| crystal | space group | case | theory | result |
|---|---|---|---|---|
| Ga3Al3P2Sb4 | P3m1 | - | DFT (PBEsol) | lowest q = 0 optical phonon frequency ν_opt (minus sign if imaginary) 30.08 1/cm |
| beta-tellurium trioxide | - | - | DFT (PBEsol) | lowest q = 0 optical phonon frequency ν_opt (minus sign if imaginary) 197.6 1/cm; direction-averaged lattice contribution to the thermal conductivity at 300 K 48.85 W/(m K); lattice thermal conductivity perpendicular to the c axis at 300 K 41.71 W/(m K); phonon thermal conductivity along the c-axis at 300 K 63.13 W/(m K); average lattice thermal conductivity of the isotopically pure crystal at 300 K 50.52 W/(m K) |
| HgScAu2Si2 | P-6m2 | - | PET-OMAD-S (machine-learned potential) | lowest q = 0 optical phonon frequency ν_opt (minus sign if imaginary) 68.11 1/cm |
| TaZrMo2P4 | Pmm2 | - | PET-OMAD-S (machine-learned potential) | lowest q = 0 optical phonon frequency ν_opt (minus sign if imaginary) 114.4 1/cm |
| CsIn2ClBr2 | I4/mmm | - | DFT (PBEsol) | lowest q = 0 optical phonon frequency ν_opt (minus sign if imaginary) 12.45 1/cm |
| SnIn4Te7 | P-3m1 | - | rVV10 | lowest q = 0 optical phonon frequency ν_opt (minus sign if imaginary) -29.25 1/cm |
| AuVS2 | R-3m | - | r2SCAN meta-GGA | lowest q = 0 optical phonon frequency ν_opt (minus sign if imaginary) 89.24 1/cm |
| ZnIr2S4 | Fd-3m | - | DFT (PBEsol) | lowest q = 0 optical phonon frequency ν_opt (minus sign if imaginary) 107.9 1/cm; birefringence Δn (n_e − n_o) 0.000 |
| BiGaO3 | R-3 | - | DFT-LDA | lowest q = 0 optical phonon frequency ν_opt (minus sign if imaginary) 103.1 1/cm |
| Rb2PdS2 | Immm | - | PET-OMat-S+D3(BJ) (machine-learned potential) | lowest q = 0 optical phonon frequency ν_opt (minus sign if imaginary) 61.58 1/cm |
| TiCuPt | P6_3/mmc | - | DFT (PBEsol) | lowest q = 0 optical phonon frequency ν_opt (minus sign if imaginary) -115.0 1/cm |
| pyrite-type stannic oxide | Pa-3 | strained +1.5% in shear between [110] and [001] | r2SCAN meta-GGA | lowest q = 0 optical phonon frequency ν_opt (minus sign if imaginary) 105.8 1/cm |